{"compound": "ordered Hf0.75Ti0.25P", "space_group": "P3m1", "method": "r²SCAN", "average Hf Bader charge [e]": 1.77, "average Ti Bader charge [e]": 1.51, "average P Bader charge [e]": -1.70}